DFT results

crystal	case	functional	C-H distance in the transition state (breaking bond) [Å]	magnitude of the transition state's imaginary frequency (rigid slab) [cm-1]	net Bader charge on the adsorbate in the transition state [e]	zero-point correction to the forward barrier [eV]
CH3NC(CH3)NCH2* → CH3NC(CH3)NCH* + H* on Co/Si-terminated CoSi2(110)	-	rev-vdW-DF2	1.69	881	-1.37	-0.18
the reaction HCHO* → HCO* + H* on Ru(0001) precovered with 5.9 Cl per nm²	1.02 nm² cell	rev-vdW-DF2	1.48	574	-0.49	-0.14
elementary step cyclo[C(CH)CHCHCHCH]* → cyclo[C(C)CHCHCHCH]* + H* on the Rh(100) surface	-	rev-vdW-DF2	1.56	770	-0.47	-0.13
elementary step CH3CCH* + * → CH3CC* + H* on NiAl(100) with Al termination	-	rev-vdW-DF2	1.71	796	-2.60	-0.13